Calculated properties

[GFN1-xTB (tight binding)] monoclinic Si₄Ge₃Sn (#8), (001) in-plane biaxial strain of -3%: computed electronic band gap = 0.00 eV
[r2SCAN] trigonal In₂Ga₂PAs₃ (#156), +2.4% [0001] uniaxial strain: average Poisson strain = -0.440 %
[r2SCAN] orthorhombic ZnAu₂SiS₄ (#31): average electronic part of the relative permittivity = 6.800, zero-frequency electronic refractive index (directional average) = 2.608
[r2SCAN] orthorhombic SrCaPt₂Cd (#44): mean atomic volume = 23.6 Å3/atom
[LDA] monoclinic K₂ScSbTe₂S₂ (#10): hole effective mass (harmonic mean over directions) = 0.421 m_0
[r2SCAN+SOC] tetragonal Pt₅Au (#123), (001) in-plane biaxial strain of +2.4% (remark: doubtful): strain energy = 8.925 meV/atom
[LAK] hexagonal SrNi₂In₃ (#191): computed electronic band gap = 0.00 eV
[PET-OMat-S (machine-learned potential)] orthorhombic Sn₅Ge₄Si (#44), external pressure of 6 GPa: minimum optical phonon frequency ω_min at the Γ point (imaginary modes negative) = 19.26 cm⁻¹
[PBEsol] rhombohedral Ca₂Ni₃As (#166): mean atomic volume = 15.4 Å3/atom
[PBEsol] KTaO3 (Pm-3m), +1% uniaxial strain along [110]: strain energy = 1.051 meV/atom, uniaxial normal stress (compression negative) = 2.830 GPa
[PBEsol] Au3InSnBi (R3), +5.4% shear strain between [11-20] and [1-100]: minimum optical phonon frequency ω_min at the Γ point (imaginary modes negative) = 31.74 cm⁻¹
[PBEsol] rhombohedral cesium hexabromoniobate(V) (#166), lattice fixed to that of CsNbCl₆: minimum optical phonon frequency ω_min at the Γ point (imaginary modes negative) = -36.65 cm⁻¹
[PBEsol] rhombohedral In₇As₂Sb₅ (#160), -1.5% [112̄0] uniaxial strain: strain energy = 1.184 meV/atom, uniaxial normal stress (compression negative) = -0.772 GPa
[r2SCAN+SOC] hexagonal iron(II) telluride (#194): electronic density of states near the Fermi level (within about 0.2 eV) = 0.886 states/eV per atom, maximum atom-resolved spin moment = 2.850 μ_B, largest orbital moment magnitude on any atom = 0.055 μ_B; vs experiment: FeTe (P4/nmm): ordered moment 2.3 μB (for Fe, approximate)
[r2SCAN] cubic VRhCo₄ (#216) (remark: doubtful): mean atomic volume = 12.0 Å3/atom
[PBEsol] Ti2TaAlC2 (P63mc): elastic modulus C33 = 327.7 GPa, elastic modulus C44 = 153.5 GPa, Poisson's ratio from the Hill-averaged bulk and shear moduli = 0.193, longitudinal sound velocity vl (polycrystalline) = 7.263 km s⁻¹, transverse sound velocity vt of the polycrystalline aggregate = 4.479 km s⁻¹, Debye characteristic temperature from elastic data = 632.4 K
[r2SCAN] orthorhombic Mg₂CdZnTe₃Se (#25): ρ = 4.622 g/cm3, mean NN distance = 2.651 Å, a = 4.422 Å, cell length b = 8.981 Å, unit-cell parameter c = 6.224 Å, average bond length from Te to its 4 closest atoms = 2.772 Å
[HSE06] BaAg2SiSe4 (I-42m), +0.5% biaxial strain in the (001) plane: a = 7.134 Å, unit-cell parameter c = 8.359 Å, ρ = 5.442 g/cm3, mean NN distance = 2.531 Å, minimum distance from Ba to its nearest neighbors = 3.417 Å, distance from barium to the furthest atom in its first coordination sphere = 3.450 Å; vs experiment: unstrained BaAg2SiSe4 (tetragonal, I-42m): a = 7.066, c = 8.233 Å, density 5.631 g/cm³ (calculated from X-ray cell)
[HSE03] Co2PdSn4 (R-3m): mean atomic volume = 18.6 Å3/atom
[r2SCAN] tetragonal WPdSi₂ (#123): electronic density of states near the Fermi level (within about 0.2 eV) = 0.495 states/eV per atom, ⟨vF⟩ = 4.189 10⁵ m/s, direction-averaged Drude plasma frequency = 5.373 eV, bare in-plane plasma frequency ωp,ab = 6.142 eV, Drude plasma energy ħω_p along the c axis = 3.340 eV, (ρλ)_avg over directions = 12.05 10⁻¹⁶ Ω m²
[HSE06] GaAl3As2BiSb (Cm): computed electronic band gap = 0.66 eV
[HSE06] hexagonal HfCuSn (#187): elastic modulus C33 = 178.5 GPa, elastic modulus C44 = 75.57 GPa, Poisson's ratio from the Hill-averaged bulk and shear moduli = 0.265, longitudinal sound velocity vl (polycrystalline) = 4.387 km s⁻¹, transverse sound velocity vt of the polycrystalline aggregate = 2.482 km s⁻¹, Debye characteristic temperature from elastic data = 310.6 K
[PBEsol] SrPt3Tl2 (P6/mmm): elastic modulus C33 = 241.7 GPa, elastic modulus C44 = 36.63 GPa, Poisson's ratio from the Hill-averaged bulk and shear moduli = 0.322, longitudinal sound velocity vl (polycrystalline) = 3.563 km s⁻¹, transverse sound velocity vt of the polycrystalline aggregate = 1.827 km s⁻¹, Debye characteristic temperature from elastic data = 220.1 K
[rVV10] rhombohedral rhodium dioxide (#166): mean atomic volume = 11.9 Å3/atom
[HSE06+D3] monoclinic SrOBr (#12): ρ = 4.029 g/cm3, mean NN distance = 2.339 Å, a = 6.695 Å, cell length b = 4.781 Å, unit-cell parameter c = 9.499 Å, conventional unit cell angle β = 95.59 deg
[r2SCAN+D3(BJ)] trigonal TiMo₃S₂Se₆ (#156), (0001) in-plane biaxial strain of -1.5%: electronic density of states near the Fermi level (within about 0.4 eV) = 0.129 states/eV per atom, strain energy = 6.561 meV/atom, half-trace of the in-plane stress tensor (compression negative) = -3.583 GPa
[SOGGA11] Hf4ZnGaN2 (P-6m2): electronic density of states near the Fermi level (within about 0.2 eV) = 0.333 states/eV per atom
[r2SCAN] Ta4SiC2Sb (P-6m2): phonon-limited in-plane resistivity ρab at 300 K = 41.95 uOhm cm, ρph(300 K) along c = 31.22 uOhm cm, electron-phonon coupling strength λ = 0.556, electron mean free path λ (300 K) = 4.841 nm
[PET-OMat-S (machine-learned potential)] orthorhombic Sn₂GeSi₅ (#25): B0 = 66 GPa
[HSE06] NiAs-type magnesium sulfide: computed electronic band gap = 4.44 eV
[rVV10] β-vanadium(V) oxide, (001) in-plane biaxial strain of +1.2%: strain energy = 2.335 meV/atom, half-trace of the in-plane stress tensor (compression negative) = 2.619 GPa
[HSE06] monoclinic GeSi₅ (#12): computed smallest valence-to-conduction band gap at the same k-point = 1.180 eV